Calculated properties

r2SCAN on a learned potential's geometries predicts that an added hydrogen atom in amorphous Ta4N (averaged over structural models) (remark: a learned potential made the glass; too high, as those sites weren't relaxed in DFT) has a median energy of its other sites above the most stable of 0.49 eV.
r2SCAN+rVV10 gives the band of the Sn-H stretch of SnH3 bonded to Ge (one mode per cell) at the reacting site after the step SnH4(g) → SnH3* + H* (at neighbouring atoms of two dimers in one row (bare Ge and bare Ge)) on clean Si(001)-2×1 (2.4 nm² cell) (remark: the product may have lower forms) a harmonic vibrational frequency of 1920 cm-1, an anharmonic wavenumber ν̃_anh (Morse approximation) of 1855 cm-1 and a harmonic wavenumber ν̃ of the deuterated analogue (D instead of H) of 1364 cm-1.
RPBE//rev-vdW-DF2 predicts that the reaction Ni(CH2CHCH2)(Cp)* → Ni(Cp)* + CH2CHCH2* on Al/Ni-terminated NiAl(110) precovered with 10.7 H per nm² (0.94 nm² cell) (remark: DFT didn't follow the whole path) has a transition-state level on the energy profile, with the gas-phase reactant as zero of 1.27 eV.
r²SCAN gives a N substitutional on O complexed with a Si substitutional on La in A-lanthanum(III) oxide (q = +2, 4-fold coordinated O site, host O–La bond lengths 2.37–2.45 Å) (remark: such values missed their lab check, which had only other elements) a ΔE_B(La 3d) w.r.t. perfect bulk (initial-state approx., 1 atom, 4.2 Å from defect center) of 0.34 eV, a ΔE_B(La 3d) w.r.t. perfect bulk (initial-state approx., 1 atom, 4.8 Å from defect center) of 0.33 eV and a ΔE_B(La 3d) w.r.t. perfect bulk (initial-state approx., 1 atom, 5.0 Å from defect center) of 0.34 eV.
r²SCAN gives substitutional P on the N site at a pure-edge threading dislocation (b = a) in AlN (aluminium nitride) in No. 186 (Burgers vector 1/3⟨11-20⟩, line along [0001], glide plane (1-100), core structure: 4 ring, one defect per 10.0 Å of line) (remark: this method missed its lab check in Si; the clean core has a lower form, which was corrected for; the core shifts or is rebuilt, so it depends on the defects' spacing) a segregation energy to the dislocation with E_F at VBM + 0.56 eV, sign chosen so that positive means attraction of 5.04 eV and a segregation energy to the dislocation with E_F at VBM + 3.09 eV, sign chosen so that positive means attraction of 3.92 eV.
r2SCAN on PBEsol geometries predicts that randomly placed F atoms on Rh sites in Rh in Fm-3m (5.8 per 100 lattice sites) (remark: many defects may have changed form on relaxing) has a DOS at E_F of 1.2 states/(eV atom).
HSE predicts that a N interstitial in ZrO2 (zirconium oxide) in No. 137 (remark: this charge state isn't settled) has a d_min(N–O), q = +5 of 1.37 Å.
rev-vdW-DF2 predicts that the reaction Ni(iPr-dad)2* → Ni(CH3CH(CH3)NCHCHNC(CH3)CH3)(iPr-dad)* + H* on Ni(111) (iPr-dad: 1,4-diisopropyl-1,4-diazabutadiene) (remark: this method missed its lab check; the barrier may be far too high, as the path may not begin at the reactant's lowest pose) has a forward barrier E_a,fwd, referenced to the adsorbed reactant of 0.75 eV and a transition-state level on the energy profile, with the gas-phase reactant as zero of -2.24 eV.